Simulation summary

Calculations on LuKO₂ (P6₃/mmc, hexagonal) ([11̄00], [112̄0] shear strain component = +2.25%) with B3PW91 yield a computed minimum direct energy gap of 5.644 eV.